First-principles data

* an O vacancy holding two H in amorphous InGaZnO4 (cooled at 3 K/ps), mean over sites: HSE06 + transition-state theory with r2SCAN prefactors (remark: a learned potential made the glass; not checked against measurements; in r2SCAN it would probably ionise first at some sites) log10 of the hop rate (s⁻¹) for the lowest-barrier H jump between metal atoms, charge state 0, 100 °C 3.8
* interstitial O in amorphous In-Ga-Zn-O with an In:Ga:Zn atomic ratio of 2:1:2, avg. over sites: HISS + transition-state theory with r2SCAN prefactors (remark: a learned potential made the glass; not checked against measurements; it may sooner change its charge at some sites; a lower hop is often missed) log10(rate/s⁻¹) of the lowest-barrier onward hop of the spare oxide ion, q = -2, T = 100 °C 4.6, log10(rate/s⁻¹) of the lowest-barrier onward hop of the spare oxide ion, q = -2, T = 250 °C 6.9, log10(rate/s⁻¹) of the lowest-barrier onward hop of the spare oxide ion, q = -2, T = 400 °C 8.2
* interstitial H in amorphous In-Hf-Zn oxide (In:Hf:Zn = 3:1:2), mean over sites: HSE06 + transition-state theory with r2SCAN prefactors (remark: a learned potential made the glass; not checked against measurements; leaves out hops that are too fast for the theory, which lowers the mean) log₁₀ Γ (Γ in s⁻¹), minimum-barrier O-to-O proton hop, charge +1, T = 400 °C 8.5
* amorphous gallium zinc oxide (Ga:Zn = 1:2 in atomic ratio) with interstitial oxygen, avg. over sites: DD-PBE0 + transition-state theory with r2SCAN prefactors (remark: a learned potential made the glass; not checked against measurements; it may sooner change its charge at most sites; a lower hop is often missed) log10 of the per-second rate at which the O–O bond moves to another pair of O by its lowest-barrier path, charge state 0, at 100 °C -8.9, log10 of the per-second rate at which the O–O bond moves to another pair of O by its lowest-barrier path, charge state 0, at 250 °C -2.6, log10 of the per-second rate at which the O–O bond moves to another pair of O by its lowest-barrier path, charge state 0, at 400 °C 0.9
* interstitial H in amorphous Ga-Sn-Zn-O with an Ga:Sn:Zn atomic ratio of 1:2:4, avg. over sites: DD-PBE0 + transition-state theory with r2SCAN prefactors (remark: a learned potential made the glass; not checked against measurements; a larger cell would probably lower r2SCAN's barrier at some sites) log10(k/s⁻¹) for the lowest-barrier M–H → hydroxyl conversion at 100 °C, q = -1 2.1, log10(k/s⁻¹) for the lowest-barrier M–H → hydroxyl conversion at 250 °C, q = -1 5.3, log10(k/s⁻¹) for the lowest-barrier M–H → hydroxyl conversion at 400 °C, q = -1 7.2